DFT results

Task: estimate the PET-OMat-S (machine-learned potential) result for potassium indium sulfide (KInS) (space group P2$_1$/m) (under biaxial strain of +3% in the (001) plane).
Answer: strain energy per atom 3.627 meV per atom and mean in-plane stress σ$_∥$ (positive = tensile) 0.590 GPa

Task: estimate the DFT (r2SCAN) result for the Ti-Ag-Al compound Ti$_2$AgAl$_3$ (space group Cmmm).
Answer: heat of formation -0.37 eV atom⁻¹

Q: What does DFT-PBEsol give for the La-Ag-In compound LaAgIn$_5$ (space group P4/mmm)?
A: The average volume per atom is 25.0 Å³/atom.

Task: estimate the SevenNet-l3i5 (machine-learned potential) result for Be6S5O (space group P31m).
Answer: modulus of rigidity (Hill average) 55.83 GPa, E$_{VRH}$ 141.6 GPa, max. Γ phonon freq. (computed cell) 642.9 cm-1, energy of mixing ΔE$_{mix}$ (reference states: BeO and BeS, both in space group P63mc) 91.56 meV per atom, Poisson's ratio (Voigt–Reuss–Hill average) 0.268 and longitudinal sound velocity v$_l$ (polycrystalline) 8.530 km s⁻¹

Task: estimate the DFT (r2SCAN) result for the Ag-Cu-Au-Sn compound AgCu$_2$AuSn$_2$ (space group I4mm) (under +5.4% shear between [110] and [001]).
Answer: electronic DOS in a window of about ±0.2 eV centered on the Fermi energy 0.300 states/eV per atom, strain energy per atom 3.066 meV per atom and shear stress σ$_s$ 0.898 GPa

Q: What does r2SCAN+rVV10 give for CsBaBi (space group P4/nmm)?
A: The average volume per atom is 53.8 Å³/atom.

Q: What does DFT-PBEsol give for CdZn$_5$STe$_2$Se$_3$ (space group Cm)?
A: The average volume per atom is 24.5 Å³/atom.

Task: estimate the DFT-PBEsol result for Sr$_2$LaYAg$_2$Se$_6$ (space group Cm).
Answer: lowest optical phonon frequency at Γ (imaginary shown as negative) 25.37 cm-1